Calculated properties

- beta-Ga$_{2}$O$_{3}$ (space group C2/m), complex of a Zn atom occupying a Ga lattice site and a Hf atom occupying a Ga lattice site, in its lowest form at each charge: r²SCAN (remark: the supercell may bias an open shell's anisotropy; not checked against measurements) change in formation energy per unit tensile biaxial strain in the (001) plane for charge state +1 with the Fermi level at the valence band maximum -208 meV/%, dE^f/dε under [100] uniaxial tension, charge state +1, E$_{F}$ = E$_{V}$ -59 meV/%
- bixbyite Y$_{2}$O$_{3}$, complex of a N atom occupying an O lattice site and a Hf atom occupying an Y lattice site, in its lowest form at each charge: r²SCAN (remark: the supercell may bias an open shell's anisotropy; unreliable, as a carrier is only weakly bound; not checked against measurements) minimum dE_f/dε over defect orientations for biaxial tensile strain in the (001) plane, q = -1, E$_{F}$ at the VBM 18 meV/%, largest (most positive) strain derivative of the formation energy among defect orientations, (001) biaxial tension, charge state -1, Fermi level at the valence band maximum 30 meV/%, rate of change of the formation energy with uniaxial-stress tensile strain along [110], q = -1, Fermi energy at the valence band edge, lowest value over orientations -7 meV/%, max. dE_f/dε over orientations (uniaxial stress ∥ [110], tensile ε > 0, q = -1, E$_{F}$ = E$_{VBM}$) 30 meV/%